First-principles data

r²SCAN on HSE06 geometries gives the (In<sub>Hf</sub>–Sn<sub>Hf</sub>) defect complex in monoclinic hafnium oxide [P2<sub>1</sub>/c] (charge 0, spin 1/2, about C1 symmetry, nucleus: Sn with 7 O at 2.03 to 2.44 Å, part of the defect, 5.22 Å from the atom with the most spin) (remark: a lower, rearranged state exists) a net spin on the atom (in its Voronoi cell) of 0.000 electrons.
r²SCAN on HSE06 geometries gives the (N<sub>Ge</sub>–O<sub>i</sub>) defect complex in alpha-germanium (at the measured lattice, charge 0, spin 1/2, about C1 symmetry, nucleus: O with 2 Ge at 1.77 to 1.80 Å, part of the defect, 3.48 Å from the atom with the most spin) a quadrupole coupling eQVzz/h of ¹⁷O of -6.53 MHz and a net spin on the atom (in its Voronoi cell) of 0.008 electrons.
optB88-vdW//rev-vdW-DF2 predicts that dissociation of adsorbed CH<sub>2</sub>NH<sub>2</sub> into CHNH<sub>2</sub>* and H* on Al-terminated NiAl(100) (remark: the same calculation in rev-vdW-DF2 missed its lab check) has an activation barrier from the adsorbed reactant of 1.53 eV.
DD-r²SCAN predicts that the (Sn<sub>Si</sub>–F<sub>i</sub>) defect complex in diamond cubic silicon (spin state with total moment 0 μB for defect charge +1 and 1 μB for defect charge 0, metastable form of the defect at charge +1) (remark: it has rearranged away from the named sites; one charge is never the lowest (negative U); the pair isn't bound at some charges; such values missed their lab check) has a vertical photoionization energy (electron release from charge 0) of 0.32 eV and a vertical emission energy if radiative (hole capture at charge 0) of 0.82 eV.
G0W0@ωB97X-D3(BJ)//ωB97X-D3(BJ) gives gaseous MnCl3 (name: manganese trichloride) (remark: not checked against measurements) a binding energy of occupied level 19 (counted from the highest, with levels of like energy grouped) of 25.1 eV.
LAK on r²SCAN geometries predicts that an O atom (bonded to 3 In; 3.21 Å from the defect) at interstitial H (charge -1; as H on metal; nearest metals Zn at 1.7 Å, In at 1.8 Å, Zn at 2.8 Å, Ga at 3.1 Å and In at 3.2 Å) in amorphous InGaZnO_x (In/Ga/Zn molar ratio 3/1/1) (remark: such values missed their lab check; a learned potential made the glass; usually not the lowest form at this charge) has a quadrupole coupling C_Q of ¹⁷O of 4.89 MHz.
rev-vdW-DF2 predicts that scission of surface-bound Pt(CH<sub>3</sub>)<sub>2</sub>(CO) into surface-bound Pt(CH<sub>3</sub>)<sub>2</sub> and CO on Pt(111) (remark: this method puts whole depositions too far uphill) has a reaction energy (each species adsorbed separately) of -0.24 eV.
ωB97X-D3(BJ) predicts that the gas-phase silylation Mo(CH2CHCH2)Cp(CO)2 + SiHCl3 → Mo(SiCl3)Cp(CO)2 + CH3CHCH2 (remark: an atom bridges the metal and another atom in the product) has a Mo-Si distance (new bond in the first product) of 2.36 Å, a Mo-Si Mayer bond order (new bond in the first product) of 0.98 and a Hirshfeld charge on the Mo in the first product of 0.26 e.
r²SCAN+rVV10//rev-vdW-DF2 predicts that CH<sub>3</sub>OH(ads) → CH<sub>3</sub>O(ads) + H(ads) on acetylacetonate-covered Rh(111) (1.9 ligands/nm²) (1.57 nm² cell, acac: acetylacetonate) (remark: the same calculation in rev-vdW-DF2 missed its lab check on clean surfaces' barriers; the barrier may be too high, as the path starts above the reactants' lowest state; the slab's lower magnetic state isn't used; the clean surface's cell may differ in width) has an energy of the transition state less that on the clean surface, both relative to the gas of -0.03 eV.
harmonic transition-state theory on optB88-vdW//rev-vdW-DF2 predicts that the decomposition of SiCl<sub>4</sub>* to SiCl<sub>3</sub>* + Cl* over silicon-terminated Mo<sub>3</sub>Si(110) with preadsorbed iodine (5.9 atoms/nm²) (1.35 nm² of surface per periodic cell) (remark: the same calculation in rev-vdW-DF2 missed its lab check on clean surfaces' barriers; the layer rearranges into a higher form than its reference, and a lower one may exist; DFT didn't follow the whole path; may be too fast, as any rise to the separated fragments isn't counted) has a log10 of the forward rate constant in s⁻¹ (200 °C) of -17.1, a log10 of the forward rate constant in s⁻¹ (300 °C) of -12.1, a log10 of the forward rate constant in s⁻¹ (400 °C) of -8.6 and a log10 of the reaction probability per collision from the gas (300 °C, if the layer doesn't block it) of -24.4.
RPBE//r²SCAN+rVV10 gives the reaction Pb* + F* + H2(g) → PbH* + HF(g) at a top Pb atom (originally bonded to 7 F) on beta-PbF<sub>2</sub> (111) (simulation cell with a 1.35 nm² cross-section parallel to the surface) (remark: not checked against measurements; may include a rearrangement of the surface) a reaction energy of the ligand's uptake of 2.60 eV.
HSE06 gives missing O atom with N added, near the boundary of amorphous ZrO<sub>2</sub> on amorphous Al<sub>2</sub>O<sub>3</sub> (0.1 Å deep in a-Al<sub>2</sub>O<sub>3</sub>, measured from interface 1) (remark: one site in one model; the defect moves or rebonds away from this site; its depth differs with its charge; this method missed its lab check) an isotropic N-14 hyperfine coupling of the atom with the most spin (charge state +2) of 32.3 MHz.